formula  system  theory  electronic density of states near the Fermi level (within about 0.2 eV) [states/eV per atom]
ordered SnTe0.5Se0.5  free-standing 2D crystal, at the lattice parameters of Ge2TeSe  PBE  0.098